According to r2SCAN+rVV10, In4Al3GaN8 (space group Pm) (remark: doubtful: it includes the strain energy of another functional's geometry) has an energy of mixing from InGaN2 and InAlN2 in the Pm structure of -3.286 meV/atom.